S hopping along O-Si⁴⁺-O at a Si(001)/SiO2 interface, model A (around 10: Si-O-Si 134° and 118°)
functional: PET-MAD (a learned potential)
E_f (relative to the atom in c-Si): 1.91 eV
activation barrier Ea for the diffusion jump: 1.13 eV

Σ27(115) grain boundary in Rh with substitutional F at both the loose and tight sites
functional: r2SCAN meta-GGA
average segregation energy per defect: -1.64 eV
grain boundary energy: -1.39 J m⁻²
excess volume per unit area: 1.73 Å
specific resistance γR: 0.7684 fΩ m²

Σ5(310) CSL boundary in Co (configuration 2) decorated with interstitial S in void 1 and interstitial B in void 3
functional: PET-OMATPES (a learned potential)
average segregation energy per defect: -2.00 eV
grain boundary energy: -1.52 J m⁻²
excess volume per unit area: 1.25 Å

oxygen on a monolayer of Tc on Ir on Re(0001) at +6% strain
functional: the mean of r2SCAN and BEEF-vdW
adsorption energy of oxygen at a coverage of 1/4 ML: -4.10 eV
incremental adsorption energy of O from 1/4 to 1/2 ML coverage: -3.65 eV
O adsorption energy (θ = 1/2 → 1 ML): -3.19 eV
adsorption-induced work-function shift ΔΦ at θ = 1/4 ML: 0.11 eV
wavenumber of the perpendicular mode of adsorbed O at 1/4 ML: 434 1/cm
ΔE_swap of the top two layers with O adsorbed: 0.60 eV per atom

Si(110)/SiO2 interfacial Ge hop (model D, path CH2–Si⁴⁺–CH2 around site 6, CH2 in place of O, θ(Si–O–Si) = 127°, 123°)
functional: r2SCAN (VASP, relaxed)
energy difference for the hop (final minus initial): -0.882 eV
activation barrier Ea for the diffusion jump: 0.303 eV

In impurity occupying Si site 1 in atomic plane 1 of an amorphous Ti0.62(Si,Ge)0.38 contact to Si0.5Ge0.5 (sample 3, neighbouring atoms: 3 Ti, 2 Ge and 1 Si)
functional: HSE06 with spin–orbit coupling
segregation energy relative to the bulk: -1.25 eV
electron injection barrier shift: -0.0839 eV

antimony dopant replacing silicon at site 1 of atomic plane 1 (coordinated by 4 Si) at the interface between silicon and amorphous Pt0.50Si0.50, sample 1
functional: HSE06 with spin–orbit coupling
segregation energy relative to the bulk: -1.08 eV
electron injection barrier shift: -0.355 eV

antimony dopant replacing silicon at site 4 of atomic plane 5 (coordinated by 4 Si) at the interface between silicon and amorphous Zr0.50Si0.50, sample 2
functional: r2SCAN (VASP, relaxed, spin orbit: False)
segregation energy relative to the bulk: -0.439 eV
electron injection barrier shift: -0.644 eV
extra volume due to the impurity atom: -0.644 Å³

P for Si in plane 3 (site 1, with 4 Si as neighbours) at a contact of amorphous Ti0.50Si0.50 on Si, wide sample 1
functional: HSE06 (VASP, unrelaxed)
segregation energy relative to the bulk: -0.329 eV
electron injection barrier shift: -0.237 eV

antimony dopant replacing silicon at site 1 of atomic plane 3 (coordinated by 4 Si) at the interface between silicon and amorphous Ni0.50Si0.50, sample 3
functional: HSE06 (VASP, unrelaxed)
segregation energy relative to the bulk: -0.671 eV
electron injection barrier shift: -1.04 eV

S for Si in plane 1 (site 1, with 2 Ti and 5 Si as neighbours) at a contact of amorphous Ti0.62Si0.38 on Si, sample 2
functional: a tunnelling model on HSE06 with spin–orbit coupling
log10(ρc [Ω·cm²]): -8.99

O jump along the O–Si(4+)–O linkage around site 22 (∠Si–O–Si = 150° and 152°) in Si(001)–SiO2 interface model B
functional: PET-MAD (a learned potential)
E_f (relative to the atom in c-Si): 4.48 eV
activation barrier Ea for the diffusion jump: 0.412 eV